According to PBE, FeCoW2O8 [P2, monoclinic] (+2% biaxial strain in the (001) plane) has a maximum local spin moment of 3.703 Bohr magnetons, a strain-induced change in total energy of 5.543 meV per atom and an average of the two in-plane principal stresses (tension taken as positive) of 4.361 GPa.
At the PBE level, NdBi2O4Br [P4/mmm] shows a maximum local spin moment of 2.810 Bohr magnetons.
At the SCAN level, TiBi2FeO6 [C2/m] (remark: doubtful) shows a maximum local spin moment of 3.886 Bohr magnetons.
At the TASK level, ilmenite cobalt metastannate (on the lattice of MnSnO3) shows a maximum local spin moment of 2.698 Bohr magnetons.